DFT results

formula	symmetry	system	functional	result
AuGeAs2	C2/m, monoclinic	-	r²SCAN+SOC	mean density of states in a window of roughly ±0.2 eV centred on EF 0.309 states/eV per atom; mean Fermi speed 9.104 10⁵ m/s
Rb2Cd2H4ClF	I4/mmm, tetragonal	-	LDA (VWN)	mean density of states in a window of roughly ±0.2 eV centred on EF 0.080 states/eV per atom
IrPt3Rh4	R-3m, rhombohedral	at 4.5 GPa	r²SCAN+SOC	mean density of states in a window of roughly ±0.2 eV centred on EF 1.399 states/eV per atom
MgHfGa2	P4/mmm, tetragonal	-	PBEsol	mean density of states in a window of roughly ±0.2 eV centred on EF 0.341 states/eV per atom; mean Fermi speed 7.198 10⁵ m/s; Voigt–Reuss–Hill shear modulus 61.33 GPa; Hill-averaged Young's modulus 151.6 GPa; single-crystal elastic constant C11 162.6 GPa; single-crystal elastic constant C12 48.70 GPa